crystal	case	method	remark	computed band gap [eV]
defective BaZrO3 in the perovskite structure with 1 O vacancy and 2 Ba-site Na per 8 f.u.	lowest-energy atomic arrangement found, Pmm2 after optimization at zero stress	HSE06 on r2SCAN+rVV10 geometries	not checked against measurements	4.02